| Compound | Space group | Method | Result |
|---|---|---|---|
| MnP4O12 | P21 | r2SCAN+U | mean Bader basin volume (Mn) 6.5 Å³; mean Bader basin volume (P) 2.9 Å³; mean Bader basin volume (O) 16.0 Å³ |
| Co2CuLa2 | No. 71 | DFT (r2SCAN) | largest spin moment within a sphere 1.54 μB |
| Cu2P2Th | No. 164 | DFT (r2SCAN) | field gradient Vzz (Th) 2.69 ×10²¹ V/m²; field gradient's asymmetry (Th) 0.00; quadrupole coupling size (Th) 202 MHz; highest NQR line (Th) 60.6 MHz; field gradient Vzz (Cu) 1.55 ×10²¹ V/m²; field gradient's asymmetry (Cu) 0.00 |
| C9H14Br2O2 | No. 2 | r2SCAN+rVV10 | calculated band gap 4.84 eV |
| LaPdAl | Pbcm | DFT (r2SCAN) | states at the Fermi level per eV per atom of its element (La 5d) 1.12; states at the Fermi level per eV per atom of its element (La 4f) 0.11; states at the Fermi level per eV per atom of its element (Pd 4d) 0.22; states at the Fermi level per eV per atom of its element (Al 3p) 0.49 |
| Heusler LiAg2Sn | Fm-3m | DFT (r2SCAN) | absorption of a small sphere in water (400 to 700 nm) 18 μm²/μm³; absorption of a small sphere in water (700 to 1350 nm) 7.6 μm²/μm³ |
| Zr6ON | R32 | DFT (r2SCAN) | unscreened plasma energy of free electrons 1.96 eV; least unscreened plasma energy over polarisations 1.88 eV; lowest plasmon 15.96 eV; sunlight absorbed by an opaque piece 45 %; daylight through a 10 nm film 23 %; width of hyperbolic range 0.00 eV |
| Ca2NiIrZn | Imm2 | DFT (r2SCAN) | colour CIELAB (L*) 74; colour CIELAB (a*) 2; colour CIELAB (b*) 1; colour CIELAB (C*) 2 |
| AgCu2F6 | No. 12 | DFT (r2SCAN) | elastic constant (C11) 106 GPa; elastic constant (C12) 79.5 GPa; elastic constant (C13) 60.9 GPa; elastic constant (C22) 128 GPa; elastic constant (C23) 52.3 GPa; elastic constant (C33) 65.8 GPa |
| Ge2HfSc | No. 38 | DFT (r2SCAN) | nearest neighbours (Ge–Ge) 2.67 Å; nearest neighbours (Sc–Ge) 2.70 Å; nearest neighbours (Hf–Ge) 2.73 Å |
| Ag2Al3NiSc2Zr | No. 38 | DFT (r2SCAN) | reflectance (450 nm) 50 %; reflectance (550 nm) 50 %; reflectance (633 nm) 53 %; reflectance (650 nm) 55 % |
| PaPtRbS3 | No. 63 | r2SCAN+rVV10 | mean Bader charge (Rb) 0.82 e; mean Bader charge (Pt) -0.25 e; mean Bader charge (Pa) 2.21 e; mean Bader charge (S) -0.93 e |
| Ag2Ba2Te3 | No. 12 | r2SCAN+rVV10 | gap slope with pressure -52.5 meV/GPa; calculated gap slope with log volume 1.99 eV; calculated least direct gap slope with log volume 1.52 eV; hydrostatic bulk modulus 37.8 GPa |
| Mo6PrSe8 Chevrel phase | - | DFT (r2SCAN) | elastic constant (C15) -0.8 GPa |
| La3MnSe6 | No. 36 | hybrid DFT (HSE06) | calculated gap of one spin 2.79 eV |
| Sr3Pd2Cu | Pnma | DFT (r2SCAN) | formation energy -0.43 eV per atom |